DFT results

- C5FeO5 (C2/c), +2% biaxial strain in the (001) plane: evGW0@r²SCAN calculated minimum direct energy gap 6.880 eV
- Ba4CuAuSb2 (P4/mmm): HSE12s calculated minimum direct energy gap 0.907 eV, mh* (harmonic average over directions) 0.152 m_e
- Ag3Zn2F7 (I4/mmm), at 4 GPa: HSE06 calculated minimum direct energy gap 3.594 eV
- BeCd5Te6 (P3m1): HSE06 calculated minimum direct energy gap 1.694 eV